Simulation summary

Al-doped tetragonal (P42/nmc) Hf₀.₂₅Zr₀.₇₅O₂ with Al on 6.25% of cation sites and compensating vacancies on 1.56% of O sites, fully relaxed Zr₂₃Hf₇Al₂O₆₃ supercell, one special quasi-random structure; r2SCAN+rVV10 (remark: this method missed its lab check); energy relative to the polar o-phase (Pca2_1) 5.1 meV per formula unit
non-polar orthorhombic (Pbcn) Hf0.75Zr0.25O2 with Gd on 6.25% of the cation sites and compensating vacancies on 1.56% of the O sites, stress-free, one quasi-random Hf23Zr7Gd2O63 cell; DFT (PBEsol) (remark: not checked against measurements); energy relative to the polar o-phase (Pca2_1) 102.4 meV per formula unit